Computed values

RbSrSi2NH6F22 (space group P1, No. 1) was studied in hybrid DFT (HSE06), where its calculated band gap Eg equals 6.81 eV.

Within r2SCAN+U, ZnNi3O4 (space group I4/mmm) is found to have a calculated band gap Eg of 2.63 eV.

Within hybrid DFT (HSE06), Rb7LiGe6Si2 (space group Pa-3, No. 205) is found to have a calculated band gap Eg of 1.89 eV.

Within DFT (r2SCAN), VMoC (space group Pmn21, No. 31) is found to have a calculated band gap Eg of 0.00 eV. Experiment gives VMoC (hexagonal) a band gap of 0 eV (a metal, no gap).

Within hybrid DFT (HSE06), AgZnInSe3 (space group Cm, No. 8) is found to have a calculated band gap Eg of 0.95 eV.

Sc2Ge2TeF13 (space group P-1, No. 2) was studied in hybrid DFT (HSE06), where its calculated band gap Eg equals 0.25 eV.

CaPbSb2O8 (space group P-1) was studied in hybrid DFT (HSE06), where its calculated band gap Eg equals 2.09 eV.

HfOs3B (space group Pm-3m, No. 221) was studied in DFT (PBEsol), where its calculated band gap Eg equals 0.00 eV.